First-principles data

We ran r2SCAN on trigonal ScHfAg2Sn2 (P3m1) and found that its L* (CIELAB colour) is 76, its CIE a* is 2, its yellowness (b*) is 2 and its CIELAB chroma C* is 3.
We ran r2SCAN on orthorhombic MgPdAu6 (Fmmm) and found that its L* (CIELAB colour) is 79, its CIE a* is 5, its yellowness (b*) is 7 and its CIELAB chroma C* is 9.
We ran r2SCAN on Pd3Au2B (Immm) and found that its L* (CIELAB colour) is 77, its CIE a* is 2, its yellowness (b*) is 5 and its CIELAB chroma C* is 6.
We ran r2SCAN on hexagonal Mg3Rh2PtZn3 (P-62m) and found that its L* (CIELAB colour) is 77, its CIE a* is 1, its yellowness (b*) is 4 and its CIELAB chroma C* is 4.